DFT results

- Si8Ta2Ti3Zr3 (space group Pm, No. 6), neutral titanium-site vacancy (site 3 of 3), 32-atom cell, μ_i = μ_i(pure element): DFT-r2SCAN formation energy 2.81 eV
- In2LaMgPd4(11-20) slab (space group R-3m, No. 166), d_slab = 6.8 Å: DFT-HSE06 workfunction 3.82 eV
- CdS2Te2Zn3 (space group Cm, No. 8), neutral interstitial cadmium, 32-site supercell: DFT-HSE06 calculated widest DOS gap near the Fermi level E_F 0.366 eV, calculated highest occupied to lowest unoccupied eigenvalue gap 0.000 eV
- Ca2Au3InGa4 (space group P-4m2), neutral Ca interstitial, 30-atom cell, from the pure elements: DFT-r2SCAN (remark: doubtful) formation energy 1.36 eV